monoclinic HfO2 [P21/c], C on O's site next to Zr on Hf's site, charge +1, spin 1/2, on the O site with 3 Hf at a mean 2.08 Å, about C1 symmetry, nucleus: Hf with 7 O at 2.05 to 2.24 Å, 2.99 Å from the atom with the most spin | PBEsol on HSE06 geometries (remark: the isotropic part lacks core polarization) | Hf-177 isotropic HFCC: 11.3 MHz | ¹⁷⁷Hf anisotropic hyperfine parameter b (A∥ = a + 2b): 1.09 MHz